We ran r²SCAN+D4+SOC on rhombohedral Rb<sub>3</sub>K<sub>2</sub>CuP<sub>2</sub> (R-3m) and found that its volume is 30.5 Å³/atom.

We ran PBEsol on neutral N<sub>i</sub> in orthorhombic Ca<sub>5</sub>InSi<sub>2</sub> (Fmmm) (relative to the pure elements, supercell of 32 atoms) and found that its E<sub>form</sub> is -1.24 eV.

When the (10-11) surface of Ta2Mo5 (R-3m) (11.4 Å film) is calculated with optB86b-vdW (remark: doubtful: it includes the strain energy of another functional's geometry), the surface energy γ is 3.58 J/m^2.

We ran SevenNet-0 (machine-learned potential) on Ag4SiCO6 (Pm) (remark: doubtful: the cell and its end members may not have kept one structure) and found that its enthalpy of mixing ΔH<sub>mix</sub> from the P21/m end members Ag<sub>2</sub>CO<sub>3</sub> and Ag<sub>2</sub>SiO<sub>3</sub> is 8.119 meV/atom.

We ran PBEsol on a (110)-oriented cubic LiMgPtSb surface (F-43m) (4.6 Å slab) and found that its work function φ is 3.60 eV.

We ran r2SCAN on a (11-20)-oriented trigonal Ca<sub>2</sub>Au<sub>2</sub>AsSb surface (P3m1) (6.8 Å slab) (remark: doubtful: it includes the strain energy of another functional's geometry) and found that its surface energy γ is 0.59 J/m^2.

We ran r2SCAN on Si substituting for Al (site 3 of 7) in CuAl3 (P-3m1) (2.08% Si) and found that its average DOS within approximately ±0.4 eV of the Fermi level is 0.334 states/eV per atom.

When Co2GaGe (Fm-3m) is calculated with SevenNet-0 (machine-learned potential), the incompressibility is 195 GPa.

We ran HSE06 on a (100)-oriented orthorhombic LaY<sub>4</sub>P<sub>5</sub> surface (Immm) (8.0 Å slab) and found that its ionization potential (IP) is 3.98 eV.

We ran HSE06 on a (100)-oriented orthorhombic Ca<sub>2</sub>Cu<sub>2</sub>Ga surface (Immm) (6.3 Å slab) and found that its work function φ is 2.85 eV.

When tetragonal HfVGe (P4/nmm) is calculated with r²SCAN+SOC, the formation energy is -0.70 eV per atom.

We ran HSE06 on a slab model of the (11-20) surface of Sc<sub>2</sub>InS (≈9-Å-thick layer with the outermost S substituted by Te, indices in the ordered crystal's lattice basis) and found that its theoretical band gap E<sub>g</sub> is 0.00 eV.

We ran r2SCAN on Ti2Pd2In (P4/mbm) and found that its average DOS within approximately ±0.2 eV of the Fermi level is 0.712 states/eV per atom.

We ran MGGAC on orthorhombic TaIr<sub>2</sub>Co (Ama2) and found that its average DOS within approximately ±0.4 eV of the Fermi level is 0.556 states/eV per atom.

When a sheet of PdF4 (Cmce) (3 layers) is calculated with r²SCAN+D3(BJ), the mean NN distance is 1.913 Å, the vertical distance between the top and bottom atoms is 12.57 Å and the average spacing between neighboring layers is 4.777 Å.

We ran r2SCAN on monoclinic MgSc<sub>2</sub>ZrO (P2/m) and found that its unit-cell parameter a is 4.436 Å, its cell parameter along the b axis is 4.430 Å and its lattice parameter c is 4.566 Å.

We ran HSE06+D3(BJ) on monoclinic Hf<sub>2</sub>ZrSnSe<sub>8</sub> (P2/m) and found that its average DOS within approximately ±0.4 eV of the Fermi level is 0.112 states/eV per atom.

We ran PET-MAD-S 1.6 (machine-learned potential) on a neutral Nb vacancy (site 1 of 3) in Nb7Rh (R-3m) (32-atom cell, Rh-rich) and found that its E<sub>form</sub> is 2.71 eV.

We ran HSE06 on a (11-20)-oriented hexagonal Mg<sub>4</sub>Pd<sub>2</sub>GaAl surface (P-6m2) (4.4 Å slab) (remark: doubtful: it includes the strain energy of another functional's geometry) and found that its surface energy γ is 1.10 J/m^2.

We ran MACE-MPA-0 (machine-learned potential) on Li<sub>Be</sub> in monoclinic SrBeF<sub>4</sub> (P2<sub>1</sub>/c) (site fraction 1/8) and found that its energy of substitution is 3.06 eV.

We ran PET-OMAD-S (machine-learned potential) on SrCu2Sn (P63/mmc) and found that its elastic stiffness c44 is 15.84 GPa, its Hill-averaged Poisson ratio is 0.264, its v<sub>L</sub> (polycrystal) is 3.729 km/s, its v<sub>t</sub> (polycrystal) is 2.112 km/s and its elastic Debye temperature θ<sub>D</sub> is 248.6 K.

We ran optB88-vdW on Pt<sub>Mo</sub> (site 1 of 2) in trigonal MoN (P31c) (site fraction 1/24) (remark: doubtful: it includes the strain energy of another functional's geometry) and found that its energy of substitution is 4.10 eV.

When Sc<sub>W</sub> (site 2 of 2) in trigonal Nb<sub>2</sub>W<sub>2</sub>S<sub>7</sub>Te (P3m1) (site fraction 1/6) is calculated with GFN1-xTB (tight binding), the average DOS within approximately ±0.4 eV of the Fermi level is 0.833 states/eV per atom.

When neutral v<sub>Ba</sub> in double perovskite Ba<sub>2</sub>CdTeO<sub>6</sub> (30-atom supercell) is calculated with r2SCAN, the total spin moment m<sub>s</sub> of the cell is 2 Bohr magnetons and the highest spin magnetic moment among all atomic sites is 0.197 Bohr magnetons.